Task: estimate the r2SCAN result for AmCo2 [I41/amd].
Answer: bulk modulus B 91 GPa

Q: What does r²SCAN+U give for MgTiTeO6 [P312]?
A: The rigidity modulus is 68 GPa and the E is 173 GPa.

Q: What does r2SCAN give for BaPdAl2O5 [C2, monoclinic]?
A: The formation energy per atom is -2.63 eV per atom.

Q: What does r2SCAN give for InAl4N5(101) surface [P21, monoclinic]?
A: The specific surface energy is 2.19 J m-2.

Task: estimate the r2SCAN result for FeCoGe2 [C2/m].
Answer: cell volume per atom 13.5 Å³ per atom

Task: estimate the vdW-DF-cx result for ZrOSe [P4/nmm, tetragonal].
Answer: density ρ 6.24 g/cm3 and energy relative to the most stable decomposition products 20 meV/atom

Task: estimate the r2SCAN result for Sr3NiPt5 [Imma, orthorhombic].
Answer: computed energy band gap 0.00 eV

Q: What does r2SCAN give for Ca2RuSbO7 [Imma, orthorhombic]?
A: The formation energy per atom is -2.15 eV per atom.

Q: What does r2SCAN give for Ga2B [P-1, triclinic]?
A: The cell volume per atom is 15.9 Å³ per atom.

Q: What does r2SCAN give for U2TiC2 [Cmcm, orthorhombic]?
A: The magnetic moment is 0.00 μ_B/atom.

Q: What does r2SCAN give for RhHfO2(BO3) [Cc, monoclinic]?
A: The formation energy per atom is -2.44 eV per atom.

Task: estimate the r²SCAN+rVV10 result for IrSF [Pnma, orthorhombic].
Answer: cell volume per atom 15.1 Å³ per atom